At the GGA-PBEsol level, Co₂Hf (Fd-3m, no. 227) shows a density of states within about 0.4 eV of the Fermi energy of 1.313 states/eV per atom.
At the GGA-PBEsol level, Zn₂Cd₂TeSe₂S (R3m, no. 160) (SL with (m, n) = (1, 1)) shows an enthalpy of formation of -0.53 eV per atom.
At the DFT-LDA level, a freestanding sheet of CdI₂ (180°-twisted bilayer with I directly above non-interfacial I) shows an ionization potential of 6.28 eV.
At the HSE03 level, a sheet of PbI2 shows an ionization potential of 6.77 eV.
At the GGA-PBEsol level, AlSc₂InO₆ (R3, no. 146) shows a hole effective mass m_h* harmonically averaged over directions of 1.598 mₑ.
According to GGA-PBE, PdIrCo2Si4 (Pm) (1 + 1 superlattice) has a theoretical E_gap of 0.00 eV.
At the AM05 level, TaHfVC2 (R3m) (remark: doubtful) shows a density of states within about 0.4 eV of the Fermi energy of 0.388 states/eV per atom.
According to r2SCAN meta-GGA, AlTaTi₂C₂ (P6₃/mmc, no. 194) has a theoretical E_gap of 0.00 eV.
According to PBE+D3, a freestanding sheet of GaTe (180°-twisted bilayer with Te in the hollow position) has a theoretical E_gap of 0.93 eV.
At the GGA-PBE level, BiLa₂K₂Sb (Imm2, no. 44) (SL with (m, n) = (1, 1)) shows a density of states within about 0.4 eV of the Fermi energy of 0.651 states/eV per atom.
According to SevenNet-0 (machine-learned potential), tetragonal WSi₂ has an enthalpy of formation of -0.41 eV per atom. Measurements on WSi2 (I4/mmm) find a formation enthalpy of -92.885 kJ/mol.
According to r2SCAN meta-GGA, Ta2CN (P-6m2) (1 + 1 superlattice) has a density of states within about 0.4 eV of the Fermi energy of 0.496 states/eV per atom.